Simulation summary

- GaSb, (10-10)-oriented film, about 8 Å thick: PBE0@PBE ionisation energy 5.2 eV
- HfO2(001) surface (Pbca), 5.1 Å film: optB88-vdW ionisation energy 7.7 eV
- ordered Zn0.5Cd0.5Se(11-20) surface (R3m), 4.1 Å film: GGA-PBEsol ionisation energy 5.8 eV
- wurtzite AlP(10-10) surface, 13.4 Å film: PBE0@PBE ionisation energy 6.5 eV